{"formula": "orthorhombic SnGe2 (010)", "sg": "Imm2, no. 44", "case": "19.3 Å thick hydrogen-passivated film", "xc": "PBE", "γ (relative to bulk and molecular H2) [J/m^2]": 0.443}
{"formula": "monoclinic Ge7Si (110)", "sg": "C2/m, no. 12", "case": "13.0 Å thick hydrogen-passivated film", "xc": "PBE", "γ (relative to bulk and molecular H2) [J/m^2]": 0.298}
{"formula": "monoclinic Si (110)", "sg": "C2/m, no. 12", "case": "10.2 Å thick hydrogen-passivated film", "xc": "PET-OMAD-S (machine-learned potential)", "γ (relative to bulk and molecular H2) [J/m^2]": 0.094}
{"formula": "orthorhombic SnSi3 (100)", "sg": "Pmma, no. 51", "case": "4.0 Å thick hydrogen-passivated film", "xc": "PBEsol", "γ (relative to bulk and molecular H2) [J/m^2]": 0.192}
{"formula": "SiSn", "sg": "Pmma", "case": "(001) surface, 12.2 Å film, hydrogen-capped", "xc": "SevenNet-l3i5+D3(BJ) (machine-learned potential)", "γ (relative to bulk and molecular H2) [J/m^2]": 1.462}
{"formula": "lonsdaleite-type Sn (10-11)", "case": "8.8 Å thick hydrogen-passivated film", "xc": "PBEsol", "γ (relative to bulk and molecular H2) [J/m^2]": 0.508}
{"formula": "diamond-cubic Ge", "sg": "Fd-3m", "case": "(001) surface, 21.3 Å film, hydrogen-capped", "xc": "PET-MAD-S 1.6 (machine-learned potential)", "γ (relative to bulk and molecular H2) [J/m^2]": 0.724}
{"formula": "Si2GeSn", "sg": "P3m1", "case": "(11-20) surface, 6.1 Å film, hydrogen-capped", "xc": "PBEsol", "γ (relative to bulk and molecular H2) [J/m^2]": 0.231}